Calculated properties

## IrSi [Pnma], F migration by the interstitial mechanism, at rest F takes a site of Si and pushes that atom out, in the fastest direction, along [010], under 1 bar each of HF and H2, as if the solution stayed dilute and no compound formed
RPBE + harmonic transition-state theory on rescaled r2SCAN geometries and vibrations results
remark: not checked against measurements; the barrier along one axis is at rougher settings; one hop wasn't confirmed by a DFT saddle, so a barrier may be higher
log₁₀ of the permeability Φ (atoms m⁻¹ s⁻¹) at 100 °C: -37.8
log₁₀ of the permeability Φ (atoms m⁻¹ s⁻¹) at 400 °C: -13.4
log₁₀ of the permeability Φ (atoms m⁻¹ s⁻¹) at 800 °C: -2.0

## Ta2N [P-31m], P migration by the interstitial mechanism, at rest P takes a site of N and pushes that atom out, in the fastest direction, within the (001) plane, under 1 bar of P2, as if the solution stayed dilute and no compound formed
r2SCAN+rVV10 + harmonic transition-state theory on rescaled r2SCAN geometries and vibrations results
remark: not checked against measurements; the lowest interstitial has a host atom off its site, which may take a high barrier to reach; in the undisturbed crystal it would dissolve less, bind to vacancies more strongly and perhaps move faster; one saddle of the network is mostly a move of host atoms, with an assumed prefactor; reaching this path from the most stable site may cost more
log₁₀ of the permeability Φ (atoms m⁻¹ s⁻¹) at 100 °C: -34.8
log₁₀ of the permeability Φ (atoms m⁻¹ s⁻¹) at 400 °C: -11.7
log₁₀ of the permeability Φ (atoms m⁻¹ s⁻¹) at 800 °C: -0.9

## intermetallic CoAl [Pm-3m], Br_i diffusion, at 1 bar Br2, assuming a dilute solution and no compound formation
r2SCAN+rVV10 + harmonic transition-state theory on rescaled r2SCAN geometries and vibrations results
remark: not checked against measurements; run without spin, though r2SCAN would give the crystal moments; the small cell strains the interstitial, raising its energy; the small cell strains the saddle, raising its energy
log₁₀ of the permeability Φ (atoms m⁻¹ s⁻¹) at 100 °C: -130.4
log₁₀ of the permeability Φ (atoms m⁻¹ s⁻¹) at 400 °C: -64.5
log₁₀ of the permeability Φ (atoms m⁻¹ s⁻¹) at 800 °C: -34.0

## intermetallic Ni2Al3 [P-3m1], I_i diffusion, kick-out configuration with I in place of Al at the energy minimum, transport along the fastest axis [001], HI/H2 atmosphere with 1 bar of each gas, hypothetical dilute solution with no compound forming
r2SCAN + harmonic transition-state theory results
remark: not checked against measurements; the lowest interstitial has a host atom off its site, which may take a high barrier to reach; in the undisturbed crystal it would dissolve less, bind to vacancies much more strongly and perhaps move faster; one saddle of the network is mostly a move of host atoms, with an assumed prefactor; reaching this path from the most stable site may cost more
log₁₀ of the permeability Φ (atoms m⁻¹ s⁻¹) at 100 °C: -65.0
log₁₀ of the permeability Φ (atoms m⁻¹ s⁻¹) at 400 °C: -28.6
log₁₀ of the permeability Φ (atoms m⁻¹ s⁻¹) at 800 °C: -11.6

## niobium nitride (NbN) [P-6m2], C_i diffusion, resting configuration: C substituting for N, displaced N atom pushed off its site, maximum-diffusivity direction within the (001) plane, P_CH4 = P_H2 = 1 bar, dilute solution assumed, no compound formed
PBEsol + harmonic transition-state theory on rescaled r2SCAN geometries and vibrations results
remark: not checked against measurements
log₁₀ of the permeability Φ (atoms m⁻¹ s⁻¹) at 100 °C: -78.1
log₁₀ of the permeability Φ (atoms m⁻¹ s⁻¹) at 400 °C: -30.8
log₁₀ of the permeability Φ (atoms m⁻¹ s⁻¹) at 800 °C: -8.6

## molybdenum silicide (MoSi2) [I4/mmm], Cl_i diffusion, in-plane (001) diffusion, fastest direction, Cl kicking out Si, 1 bar HCl / 1 bar H2, dilute-solution limit without compound formation
PBEsol + harmonic transition-state theory on rescaled r2SCAN geometries and vibrations results
remark: not checked against measurements; one saddle of the network is mostly a move of host atoms, with an assumed prefactor
log₁₀ of the permeability Φ (atoms m⁻¹ s⁻¹) at 100 °C: -117.7
log₁₀ of the permeability Φ (atoms m⁻¹ s⁻¹) at 400 °C: -57.4
log₁₀ of the permeability Φ (atoms m⁻¹ s⁻¹) at 800 °C: -29.4

## WC [P-6m2], Ar migration by the interstitial mechanism, at rest Ar takes a site of C and pushes that atom out, in the fastest direction, nearly isotropic, under 1 bar of Ar, as if the solution stayed dilute and no compound formed
r2SCAN + harmonic transition-state theory results
remark: not checked against measurements; the small cell strains the interstitial, raising its energy; the small cell strains the saddle, raising its energy
log₁₀ of the permeability Φ (atoms m⁻¹ s⁻¹) at 100 °C: -249.3
log₁₀ of the permeability Φ (atoms m⁻¹ s⁻¹) at 400 °C: -131.3
log₁₀ of the permeability Φ (atoms m⁻¹ s⁻¹) at 800 °C: -76.6

## intermetallic PtAl2 [Fm-3m], C_i diffusion, lowest-energy state has C occupying a Pt site with that Pt displaced, partial pressures of CH4 and H2 both 1 bar, assuming dilute solution and no compound
PBEsol + harmonic transition-state theory on rescaled r2SCAN geometries and vibrations results
remark: not checked against measurements; the lowest interstitial has a host atom off its site, which may take a high barrier to reach; in the undisturbed crystal it would dissolve less, bind to vacancies more strongly and perhaps move faster
log₁₀ of the permeability Φ (atoms m⁻¹ s⁻¹) at 100 °C: -34.0
log₁₀ of the permeability Φ (atoms m⁻¹ s⁻¹) at 400 °C: -6.3
log₁₀ of the permeability Φ (atoms m⁻¹ s⁻¹) at 800 °C: 6.8

## Cu [Fm-3m], Br_i diffusion, migrating bromine ejects and replaces a lattice copper atom, exposed to Br2 at 1 bar, for a hypothetical dilute solution that forms no compound
PBEsol + harmonic transition-state theory on rescaled r2SCAN geometries and vibrations results
remark: not checked against measurements; the small cell strains the interstitial, raising its energy; the small cell strains the saddle, raising its energy; one saddle of the network is mostly a move of host atoms, with an assumed prefactor; one hop wasn't confirmed by a DFT saddle, so a barrier may be higher
log₁₀ of the permeability Φ (atoms m⁻¹ s⁻¹) at 100 °C: -59.4
log₁₀ of the permeability Φ (atoms m⁻¹ s⁻¹) at 400 °C: -24.9
log₁₀ of the permeability Φ (atoms m⁻¹ s⁻¹) at 800 °C: -8.8

## Co [P63/mmc], F_i diffusion, ferromagnetic, HF and H2 partial pressures of 1 bar each, assuming a dilute solution and no compound formation
PBEsol + harmonic transition-state theory on rescaled RPBE geometries and vibrations results
remark: not checked against measurements
log₁₀ of the permeability Φ (atoms m⁻¹ s⁻¹) at 100 °C: -51.7
log₁₀ of the permeability Φ (atoms m⁻¹ s⁻¹) at 400 °C: -20.7
log₁₀ of the permeability Φ (atoms m⁻¹ s⁻¹) at 800 °C: -6.2

## titanium carbide (TiC) [Fm-3m], P_i diffusion, P on the C sublattice in equilibrium, displaced C ejected, ambient 1 bar of P2, dilute-limit, compound formation neglected
RPBE + harmonic transition-state theory on rescaled r2SCAN geometries and vibrations results
remark: not checked against measurements; the lowest interstitial has a host atom off its site, which may take a high barrier to reach; in the undisturbed crystal it would dissolve less, bind to vacancies more strongly and perhaps move faster; a lower path may have been missed; reaching this path from the most stable site may cost more
log₁₀ of the permeability Φ (atoms m⁻¹ s⁻¹) at 100 °C: -72.1
log₁₀ of the permeability Φ (atoms m⁻¹ s⁻¹) at 400 °C: -32.1
log₁₀ of the permeability Φ (atoms m⁻¹ s⁻¹) at 800 °C: -13.5

## IrAl [Pm-3m], I migration by the interstitial mechanism, under 1 bar of I2, as if the solution stayed dilute and no compound formed
r2SCAN + harmonic transition-state theory results
remark: not checked against measurements; the real crystal is probably full of vacancies, unlike this ideal one; the small cell strains the interstitial, raising its energy; the small cell strains the saddle, raising its energy
log₁₀ of the permeability Φ (atoms m⁻¹ s⁻¹) at 100 °C: -194.1
log₁₀ of the permeability Φ (atoms m⁻¹ s⁻¹) at 400 °C: -99.8
log₁₀ of the permeability Φ (atoms m⁻¹ s⁻¹) at 800 °C: -56.1